Computed values

Within r2SCAN+rVV10, a polar tetragonal (P4mm) BaTiO3(001) slab between the (001) faces of two short-circuited platinum electrodes (17 cation planes thick, ending in TiO2, fcc Pt strained to fit the film, abrupt single-domain model, with Nb in place of all the outermost cations at its top interface, polarized toward the top interface, reached by spontaneous reversal from the opposite polarity, at the interface that the polarization points away from) (remark: not checked against measurements) is found to have an O(film)–Pt(electrode) contacts per unit interface area of 12.7 per nm², a minimum O(film)–Pt(electrode) interatomic distance d_min of 2.09 angstrom, an average O(film)–Pt(electrode) contact distance of 2.11 angstrom, a Ti(film)–Pt(electrode) contacts per unit interface area of 25.4 per nm², a minimum Ti(film)–Pt(electrode) interatomic distance d_min of 2.93 angstrom and an average Ti(film)–Pt(electrode) contact distance of 2.94 angstrom.